DFT-HSE06 predicts that the (100) facet of CoPt3Ni2 (space group C2/m) (12.9-Å-thick slab) has a magnetic moment of 0.95 μB/atom. DFT-PBEsol gives CeNi2Ge2 (space group I4/mmm) a magnetic moment of 0.00 μB/atom.